[PBEsol] VAg3SSe3 (R3m): elastic Debye temperature = 162.4 K
[PBEsol] ordered In0.5Ga0.5Se (P-1): elastic Debye temperature = 150.1 K
[optB88-vdW] Lu3FeSb (Pm-3m): elastic Debye temperature = 193.6 K
[MACE-MPA-0+D3(BJ) (machine-learned potential)] BiSbIn2O6 (R3): elastic Debye temperature = 231.9 K
[HSE06] CsKRb2Mg4P4 (I4mm): elastic Debye temperature = 280.0 K
[PBEsol] WCd2MgO6 (R3): elastic Debye temperature = 429.4 K
[BEEF-vdW] NaGaSe2 (P-3m1): elastic Debye temperature = 236.2 K
[PBEsol] AgAuNiSr (R3m): elastic Debye temperature = 197.1 K